Computed values

Crystal & Space group & Functional & Formation energy per atom [eV atom⁻¹] \\
\hline
TiNbRh6In4 & Cmmm, orthorhombic & DFT (PBEsol) & -0.5 \\